With HSE06, we obtain for Cu2Se (dicopper selenide) (Pn-3m, no. 224) (at a pressure of 4.5 GPa) a calculated VBM–CBM gap of 2.77 eV. Experiment gives Cu2Se (phase not stated) at ambient pressure a band gap of 1.2 eV (298 K, direct).